First-principles data

aqueous-phase [Cu(C$_{8}$H$_{4}$O$_{4}$)(H$_{2}$O)$_{2}$]− (T-shaped, singlet, ligand bound by 1 carboxyl O; ligand, in any protonation state: phthalate) was studied in B3LYP-D4/C-PCM with 12 explicit outer waters, where its ⟨r(Cu–O_carboxyl)⟩ equals 1.911 angstrom, its average copper–water bond length equals 2.152 angstrom, its number of hydrogen bonds accepted from the solute by outer-shell water molecules equals 3 and its n$_{HB}$ accepted from outer-shell waters equals 9.